Computed values

Task: estimate the vdW-DF result for NiAgCo (P3m1) (ε_[0001] = -1.5%, uniaxial) (remark: doubtful).
Answer: net spin moment 0.00 μB/atom

Q: What does PBEsol give for MnCo (P4/mmm) (-2% biaxial strain in the (110) plane)?
A: The net spin moment is 0.40 μB/atom.

Task: estimate the SCAN result for Co7GeSi (P3m1).
Answer: net spin moment 1.19 μB/atom

Q: What does r2SCAN give for NiPtIrFe3 (P4mm) (remark: not the ground state)?
A: The net spin moment is 1.89 μB/atom.